PET-OMAD-S (machine-learned potential) gives a (001)-oriented Ti2Ru surface (space group #63) (film 11.0 angstroms in thickness) a surface energy σ of 2.19 J m-2.
r2SCAN gives a (010)-oriented Ca2O2Cl3 surface (space group #12) (film 10.0 angstroms in thickness) a surface energy σ of 0.44 J m-2.
r²SCAN+rVV10 gives a (010)-oriented Sr3Al2Ge2 surface (space group #71) (film 4.8 angstroms in thickness) (remark: doubtful: it includes the strain energy of another functional's geometry) a surface energy σ of 0.89 J m-2.
r2SCAN gives a (110)-oriented HfTi3C2N2 surface (space group #99) (film 10.9 angstroms in thickness) a surface energy σ of 1.41 J m-2.
WC predicts that the (010) surface of Mg2ZnSi (space group Amm2) (5.8 Å film) (remark: doubtful: it includes the strain energy of another functional's geometry) has a surface energy σ of 1.10 J m-2.
SevenNet-0+D3(BJ) (machine-learned potential) gives a (010)-oriented yttrium(III) selenide surface (space group #15) (film 6.0 angstroms in thickness) (remark: doubtful) a surface energy σ of 0.70 J m-2.
HSE06 gives a (010)-oriented K2PdF3Br surface (space group #38) (film 14.8 angstroms in thickness) a surface energy σ of 0.35 J m-2.
SevenNet-l3i5 (machine-learned potential) gives the (110) surface of Y5Ru4Ni (space group P4/mmm) (4.8 Å film) a surface energy σ of 0.95 J m-2.
optB88-vdW gives a (100)-oriented Ti2CuH2 surface (space group #139) (film 6.2 angstroms in thickness) (remark: doubtful: it includes the strain energy of another functional's geometry) a surface energy σ of 1.87 J m-2.
r²SCAN+D3(BJ) predicts that a (110)-oriented NaCaP surface (space group #216) (film 14.2 angstroms in thickness) has a surface energy σ of 0.80 J m-2.
HSE06 gives a (11-20)-oriented potassium hexafluorophosphate surface (space group #148) (film 14.6 angstroms in thickness) (remark: doubtful) a surface energy σ of 0.08 J m-2.
HSE03 predicts that a (001)-oriented BaCaSn surface (space group #62) (film 9.6 angstroms in thickness) (remark: doubtful: it includes the strain energy of another functional's geometry) has a surface energy σ of 0.55 J m-2.
EAM (force field) predicts that the (0001) surface of Ta2W3 (space group R-3m) (13.9 Å film) has a surface energy σ of 3.06 J m-2.
HSE06 gives a (001)-oriented Ag5Se4 surface (space group #87) (film 8.6 angstroms in thickness) (remark: doubtful: it includes the strain energy of another functional's geometry) a surface energy σ of 0.10 J m-2.
SevenNet-0 (machine-learned potential) predicts that a (100)-oriented Ba2Ag2CoO2Se2 surface (space group #139) (film 4.0 angstroms in thickness) has a surface energy σ of 0.54 J m-2.
PET-OMat-S (machine-learned potential) predicts that a (110)-oriented cerium nitride surface (space group #225) (film 7.1 angstroms in thickness) has a surface energy σ of 1.29 J m-2.
HSE06 predicts that a (11-20)-oriented SrPtPoO6 surface (space group #149) (film 10.8 angstroms in thickness) has a surface energy σ of 1.42 J m-2.
HSE06 predicts that a (110)-oriented Mg2Pd4Sn3 surface (space group #12) (film 7.8 angstroms in thickness) (remark: doubtful: it includes the strain energy of another functional's geometry) has a surface energy σ of 0.97 J m-2.
TM gives a (110)-oriented InGaAsSb surface (space group #99) (film 16.1 angstroms in thickness) (remark: doubtful: it includes the strain energy of another functional's geometry) a surface energy σ of 0.34 J m-2.
LDA predicts that a (11-20)-oriented HgAsP surface (space group #160) (film 10.2 angstroms in thickness) (remark: doubtful: it includes the strain energy of another functional's geometry) has a surface energy σ of 0.52 J m-2.
r2SCAN gives a (010)-oriented HfIn2 surface (space group #65) (film 20.2 angstroms in thickness) a surface energy σ of 1.19 J m-2.
EAM (force field) gives the (100) surface of Au4Cu (space group I4/m) (9.6 Å film) a surface energy σ of 1.73 J m-2. Experiment gives Cu0.2Au0.8 (alloy) a mean surface energy of 1.14 J/m² (1123 K).
PET-MAD-S 1.6 (machine-learned potential) gives a (010)-oriented RbGeF2Cl surface (space group #11) (film 15.0 angstroms in thickness) a surface energy σ of 0.17 J m-2.
PET-OMAD-S (machine-learned potential) predicts that a (001)-oriented La2Pd2Au3 surface (space group #12) (film 13.4 angstroms in thickness) has a surface energy σ of 1.08 J m-2.